crystal; space group; experiment; method; remark; E_form [eV per atom]
AgCu; R-3m; -; r2SCAN+rVV10; doubtful: it includes the strain energy of another functional's geometry; 0.14
Pd3Se4; Fd-3m; -; HSE06 hybrid DFT; -; -0.35
Zn4SSe2Te; C222; -; r2SCAN meta-GGA; -; -0.79
Hf2WS5Te; P3m1; -; MACE-MPA-0 (machine-learned potential); doubtful: it includes the strain energy of another functional's geometry; -0.99
SiTa; I-4m2; -; r2SCAN meta-GGA; -; 0.17
PdNi5; P-62m; -; r2SCAN meta-GGA; -; 0.08
NaBaHfNbO6; F-43m; -; DFT-LDA; doubtful: it includes the strain energy of another functional's geometry; -3.29
TiGe; Cmmm; -; PET-OMat-S (machine-learned potential); -; -0.48
ZnAl2SnN4; Pm; -; r2SCAN meta-GGA; -; -0.78
Sr2SnGeP4; I-4; -; MACE-MPA-0 (machine-learned potential); -; -0.54
Cd2ZnO3; P-3m1; -; SCAN; doubtful: it includes the strain energy of another functional's geometry; -1.31
V5CuOs4; P4/mmm; -; vdW-DF; doubtful: it includes the strain energy of another functional's geometry; -0.13
C6H12N3OP; R3m; -; r2SCAN+rVV10; -; -0.21
Mn3CoIn4; P4/mmm; -; r2SCAN meta-GGA; -; 0.05
SrCuMg2F8; Cmmm; -; DFT (PBEsol); -; -3.05
hexagonal WC; P-6m2; formation enthalpy = -38.09 kJ/mol (298 K); RPA@r2SCAN; -; -0.23